First-principles data

(001)-oriented NbAlO4 surface (P2/c), 12.2 Å film by HSE03 (remark: doubtful: it includes the strain energy of another functional's geometry) → surface formation energy 1.43 J/m²
PbSnNi4Yb2 (P4/mmm) by PET-OMat-S (machine-learned potential) → Hill-averaged shear modulus GH 27.84 GPa, E_VRH 75.82 GPa, highest zone-center phonon frequency of the computed cell 155.0 1/cm, Voigt-Reuss-Hill Poisson ratio ν_VRH 0.362, speed of sound (longitudinal, polycrystalline) 3.446 km/s, speed of sound (shear waves, polycrystal) 1.603 km/s